First-principles data

ωB97M-V/SMD//B3LYP-D4 gives the wet-etch step in which aqueous H2O2 breaks the Ta-O bond of the Ta2O5 cluster model TaO(OH)2-OTaO(OH)2 while keeping its own O-O bond (3 further explicit waters, etchant at 1 mol/L, a path on which the metal first binds the new group) (remark: this method missed its lab check; includes the metal's uptake of water; the metal may hold too few waters; forms with a further bridge, which can be much lower, were left out) a Gibbs energy ΔG of the fourth TS (tantalum–oxygen bond cleavage and hydrogen transfer) relative to the separate reactants at 25 °C of -50.5 kJ/mol and a Gibbs free energy of the product complex relative to the separated reactants at 25 °C of -69.0 kJ/mol. ωB97M-V/SMD//B3LYP-D4 gives the aqueous cleavage of the Si-O bond of SiF2-O in the ring SiF2O(SiH2O) (a cluster model of strained SiO2) by H3PO4 (3 further explicit waters, etchant at 1 mol/L, associative path) (remark: this method missed its lab check; in ωB97M-V/SMD it lies below a neighboring minimum, so is no barrier from that side) a ΔG(TS4) vs. separated reactants (H transfer, 25 °C) of -20.6 kJ/mol. r2SCAN-D4/SMD//B3LYP-D4 predicts that the cleavage of the SiHF-Si backbond by NH2O⁻ in water on an edge of the H-capped Si10 cage model of Si(100) (3 further explicit waters, etchant at 1 mol/L, associative path) (remark: this method missed its lab check) has a ΔG(TS4) vs. separated reactants (H transfer, 25 °C) of -19.5 kJ/mol and a Gibbs free energy of the product complex relative to the separated reactants at 25 °C of -107.8 kJ/mol.